Computed values

Al₃CuPt₂Y₃ (P-62m)
functional: PBEsol
bulk modulus B0: 110 GPa

MgGa2O4 (Cmcm)
functional: r2SCAN
mean atomic volume: 9 Å³ per atom